Simulation summary

With LC-ωPBE-D3(BJ)/SMD//B3LYP-D4, we obtain for the aqueous oxidation of the Si-Si bond of SiHF-Si on an edge of a ten-atom cage cut from silicon and capped with H, as on a (100) face (a cluster model of silicon) by H2O2 with NH3 (3 further explicit waters, etchant at 1 mol/L, its parts already together, multistep oxidation) (remark: this method missed its lab check) a largest free energy barrier at 25 °C measured from the reactants or any preceding minimum of 42.8 kJ/mol and a log10 of the pseudo-first-order Eyring rate constant per bond in s⁻¹ at 25 °C and 1 mol/L preassociated etchant of 5.3. Calculations on an O atom (bonded to 2 In and 2 Zn; 2.69 Å from the defect) at interstitial H (charge -1; as H on metal; nearest metals Zn at 1.7 Å, In at 2.0 Å, Zn at 2.8 Å, In at 3.3 Å and Zn at 3.4 Å) in a-InGaZnO (In:Ga:Zn = 1:1:4) with r²SCAN (remark: not checked against measurements; a learned potential made the glass; usually not the lowest form at this charge; without the cell's charged background, about 0.2 eV higher per unit of positive charge; with the core hole its sign may differ) yield an O 1s binding energy shift in the initial-state approximation, relative to the O mean in the pristine film of 0.56 eV and an O 1s binding energy shift without final-state effects, relative to the same atom in the absence of the defect of -0.24 eV. With B2GP-PLYP-D3(BJ)//ωB97X-D3(BJ), we obtain for gaseous Mo(acac)3 (name: tris(acetylacetonato)molybdenum) (remark: not checked against measurements) an IE_v of 6.30 eV, an adiabatic ionization energy (AIE) of 5.68 eV and a vertical electron detachment energy of the anion of 0.56 eV. Calculations on the recoil ejection of ZnF from the surface of rearranged form of amorphous InGaZnO4 with OH, then modified (added HF: 3.4 per nm²) (kick along the outward normal to the group ZnF as a whole with ligands that it shared with its neighbours, which has 3 Zn-O and 1 F-Zn bonds to the surface and whose Zn lies 1.29 Å below the highest atom, 1.16 nm² cell at 0 K) with r2SCAN molecular dynamics (remark: not checked against measurements; may be off, as the trajectory didn't conserve energy well; a learned potential made the glass) yield an estimated final outward KE of escaped ZnF(OH) following a recoil of 8.927 eV of 0.30 eV. Calculations on the P_N-Be_Ga associate in wurtzite gallium nitride (charge +1, C1 symmetry, local vibrational mode: the 7th highest of 8, in a phonon gap) with r²SCAN (remark: its lab check passed, but had no case like this) yield a harmonic vibrational wavenumber of 422 cm^-1. Calculations on the O_i-Zr_Hf associate in m-hafnium oxide (charge +1, spin 1/2, about C1 symmetry, nucleus: Hf with 8 O at 2.06 to 2.58 Å, 2.58 Å from the atom with the most spin) with r2SCAN on HSE06 geometries (remark: this charge is never the stable one) yield a local spin population from Voronoi analysis of -0.004 electrons. With r2SCAN+rVV10, we obtain for a shorted capacitor of tetragonal (P4mm) PbTiO3 (001) on SrO-ended SrRuO3(001) and under Ag(001) (17 cation planes thick, ending in TiO2, cubic perovskite SrRuO3 and fcc Ag strained to fit the film, abrupt single-domain model, polarized away from the top interface, reached by spontaneous reversal from the opposite polarity) (remark: not checked against measurements) a mean out-of-plane polar cation–anion displacement δ_z in the bulk crystal of 0.41 Å. With RPBE on r2SCAN geometries, we obtain for the point defect Mn_i in hexagonal hafnium diboride in P6/mmm, no. 191 (remark: not checked against measurements; may not be converged with the cell's size; it pushes an atom of B off its site) a heat of solution of Mn from bulk manganese of 8.12 eV. With r²SCAN, we obtain for an O atom (bonded to 2 In and 2 Zn; 3.92 Å from the defect) at interstitial H (charge -1; as H on metal; nearest metals Zn at 1.7 Å, In at 1.9 Å, Zn at 2.2 Å, Zn at 3.3 Å and In at 3.5 Å) in a-InGaZnO (In:Ga:Zn = 5:1:6) (remark: not checked against measurements; a learned potential made the glass; usually not the lowest form at this charge; without the cell's charged background, about 0.2 eV higher per unit of positive charge; with the core hole its sign may differ) an O 1s binding energy shift in the initial-state approximation, relative to the O mean in the pristine film of -0.01 eV and an O 1s binding energy shift without final-state effects, relative to the same atom in the absence of the defect of -0.05 eV. Calculations on F2 adsorbed on bare Cu(100) (coverage 0.99 per nm², reacted: split into 2 × F (on Cu), 1 F-F bond opened) with r2SCAN+rVV10 yield a nonlocal correlation contribution to the adsorption energy (dispersion) of -0.13 eV. Calculations on an isolated Ag adatom on the bare TiC(100) surface with r2SCAN+rVV10 yield a d_TS(ad–C), shortest, lowest-barrier hop of 2.46 Å, a vertical distance above the clean surface's outermost atom at the saddle of the minimum-barrier hop of 2.01 Å, a net Bader charge at the saddle point of the lowest-energy hopping path of 0.23 e and an absolute Hirshfeld spin moment of the adatom at the saddle point of the easiest hop of 0.00 μB. With ωB97M-V/SMD//B3LYP-D4, we obtain for the third transition state in the aqueous cleavage of the Si-O bond of Si(OSiH3)3-OH (a cluster model of SiO2) by water (helped by H2PO4⁻) (3 further explicit waters, etchant at 1 mol/L, associative path; at this point: H transfer) a WBI(Si–O_leaving) of 0.52, a central Si atomic charge (IAO) of 1.85 e and a charge of the departing O atom in the intrinsic atomic orbital basis of -0.81 e. Calculations on a dangling bond on an As atom bonded to three Ga, near the HfO2–GaAs(110) interface (1.2 Å into the GaAs from interface 2, the lower (110) face of GaAs against HfO2, total charge 0, reaction: As• + NH3 → As-NH2 + H) with LC-ωPBE (remark: one path at one site in one model; the released atom ends up bonded, not free; not checked against measurements) yield an energy of the initial state with respect to the neutral dangling bond plus free NH3 of -0.35 eV, an energy of the transition state with respect to the neutral dangling bond plus free NH3 of 2.25 eV and a FS energy referenced to the separated reactants, neutral dangling bond and gas-phase NH3 of 1.95 eV. With DD-r2SCAN, we obtain for the Zn_Si-Se_Si associate in diamond cubic silicon in Fd-3m, no. 227 (spin magnetic moments of 1 and 0 μB in charge states +1 and 0, respectively) a (1+/0) donor level above the valence band of 0.03 eV and a (1+/0) donor level below the conduction band of 1.12 eV. With HSE, we obtain for the point defect Co_Al in alpha-alumina in R-3c, no. 167 (charge +1, spin 1/2, about C3 symmetry, nucleus: O with 1 Co at 1.86 Å and 3 Al at 1.88 to 2.04 Å, 1.86 Å from the atom with the most spin, mean of 3 alike) a ¹⁷O A_iso of -3.76 MHz, a ¹⁷O dipolar hyperfine coupling T (A∥ = a_iso + 2T) of -9.38 MHz, a nuclear quadrupole coupling constant of ¹⁷O of -6.11 MHz, a η_EFG of 0.44, a local spin population from Voronoi analysis of -0.002 electrons and an integrated p spin density inside the atomic PAW sphere of -0.004 electrons. Calculations on the dissociation of adsorbed CH3CH(CH2)NCHCH into adsorbed CH3C(CH2)NCHCH and H on Ni/Si-terminated NiSi(010) (b < a < c setting) with RPBE//rev-vdW-DF2 (remark: not checked against measurements) yield an energy of reaction with all species adsorbed separately of 0.25 eV.